Computed values

Task: estimate the DFT (r2SCAN) result for C on O's site with added H near the interface of amorphous SiO₂ on amorphous InGaZnO₄ (model 2) (1.7 Å into the amorphous SiO2 from interface 1) (remark: one site in one model; shallow levels aren't counted; the passivant doesn't stay bonded at the defect; includes a wider rearrangement of the stack).
Answer: energetically favored charge state with the Fermi level at the top of the valence band of amorphous InGaZnO₄ 3 e and defect charge state with the Fermi level at the conduction band edge of amorphous InGaZnO₄ 1 e